HISS gives Zn2CdS3(100) surface [Imm2] (3.9 Å film) a computed band gap of 4.05 eV.
HSE06 predicts that CuFrAs(110) surface [C2/m] (11.9 Å film) has a computed direct gap Eg,dir of 0.441 eV.
r2SCAN+rVV10 gives a 2D slab of MnV2Br6 [C2/m] (1 layer) (remark: not the ground state) a mean nearest-neighbour distance of 2.643 Å, a thickness t measured between outermost atomic centres of 3.018 Å, a unit-cell parameter a of 3.808 Å and a cell parameter along the b axis of 19.77 Å.
OFR2 predicts that a Si-for-Al substitution (site 5 of 6) in Al6GaInN8 [P3m1] (16.7% Si) (remark: doubtful) has a net spin magnetic moment per cell of 0.358 Bohr magnetons and a max. atomic spin moment ms of 0.096 Bohr magnetons.
TASK predicts that GaPdLa2(110) surface [P4/mmm] (12.9 Å film) has an electron work function of 2.06 eV.
PBEsol predicts that SnInZr [Cmcm] has a DOS within ~0.2 eV of EF of 0.502 states/eV per atom, an isotropic shear modulus μ (Hill approximation) of 55.74 GPa, a Young's modulus E in the Hill approximation of 139.6 GPa, a Poisson's ratio from the Hill-averaged bulk and shear moduli of 0.252, a longitudinal sound velocity vl (polycrystalline) of 4.545 km s⁻¹ and a shear sound speed (polycrystalline) of 2.616 km s⁻¹.
r2SCAN gives an Ag-for-Zn substitution in cubic ZnS (1 in 27) a unit-cell parameter a of 5.400 Å, an average distance from the impurity site to the 4 nearest atoms of 2.469 Å and a relative change in mean atomic volume of 0.580 %.
HISS gives the (11-20) surface of Ba2PtGa [R3m] (9.0 Å film) a computed band gap of 0.00 eV.
PBEsol gives Zn3BeS2Te2 [Pm] a mean atomic volume of 22.0 Å3/atom.
mBEEF predicts that PbHgSr(11-20) surface [P6_3mc] (10.0 Å film) has an ionization potential (IP) of 3.55 eV.
OFR2 gives AlAg2Cu2Ti [Amm2] (remark: doubtful: it includes the strain energy of another functional's geometry) an enthalpy of formation of -0.09 eV atom⁻¹.
vdW-DF-C09 predicts that a Fe-for-vanadium substitution (next to 2 Al, 6 Cr and 6 V) in AlCr5V6 [Immm] (16.7% Fe) has a DOS within ~0.4 eV of EF of 0.849 states/eV per atom.
PBEsol predicts that a Te-for-As substitution in a sheet of AsP3 (1 in 12) (remark: doubtful) has a computed largest energy gap near the Fermi level of 0.795 eV.
MACE-MPA-0 (machine-learned potential) predicts that a neutral Sr vacancy in a sheet of SrO4Cl2 (28-atom cell, from the pure elements) has a ΔEf of 7.04 eV.
HSE06 gives a neutral Ca vacancy in Pt3RhCa2 [R-3m] (24-atom cell) a DOS within ~0.4 eV of EF of 0.344 states/eV per atom.
TM predicts that CuAsF5 [C2/c] has a net spin magnetic moment per cell of 4 Bohr magnetons and a max. atomic spin moment ms of 0.756 Bohr magnetons.
PBEsol predicts that the (001) surface of TaNO [C2/m] (6.4 Å film) has an ionization potential (IP) of 6.06 eV.
vdW-DF2 predicts that Cd substituting for Mg in Mg2Sc6CO [Fm-3m] (1 in 6) has a DOS within ~0.4 eV of EF of 0.928 states/eV per atom.
r2SCAN predicts that a Mn-for-Si substitution in tetragonal SiS2 (1 in 8) has a unit-cell parameter a of 5.552 Å, a c of 8.711 Å, an average distance from the impurity site to the 4 nearest atoms of 2.216 Å and a relative change in mean atomic volume of 0.423 %.
PBEsol gives ZnTiHf3 [Cmcm] (remark: doubtful: it relaxed to a cell whose proportions differ from the given one's by over 8%) a DOS within ~0.4 eV of EF of 1.090 states/eV per atom and a mixing enthalpy with respect to I4/mmm Ti4Zn and I4/mmm Hf4Zn of 19.20 meV atom⁻¹.
HSE06 gives Ru2V3(110) surface [P4/mmm] (4.2 Å film) a computed band gap of 0.00 eV.
r2SCAN gives InZn6Ba2 [P-3m1] an enthalpy of formation of -0.20 eV atom⁻¹.
PBEsol gives Sn8AuAgNi4 [C2/m] a mean atomic volume of 19.4 Å3/atom.
PBEsol gives Mo4MgCa3O16 [C2] a mean atomic volume of 12.2 Å3/atom.